Q: What does r2SCAN+rVV10 give for lead hafnium sulfide (Pb₄HfS₆) (R3̄c)?
A: The volume is 24.6 Å³/atom.

Task: estimate the optB86b-vdW result for BiMg₄Sb₂Te (R3̄m).
Answer: volume 29.1 Å³/atom